Computed values

VS (P63mc) | vdW-DF-cx (remark: doubtful: it includes the strain energy of another functional's geometry) | total-energy difference E − E_Pnma 565.1 meV per atom
SnAuZr (#186) | SCAN+rVV10 (remark: doubtful: it includes the strain energy of another functional's geometry) | total-energy difference E − E_Pnma -3.95 meV per atom
CSe2 (Pa-3) | mBEEF (remark: doubtful: it includes the strain energy of another functional's geometry) | total-energy difference E − E_Pnma -1.95 meV per atom
B2 CdCa (#221) | PET-MAD-S 1.6 (machine-learned potential) | total-energy difference E − E_Pnma -49.06 meV per atom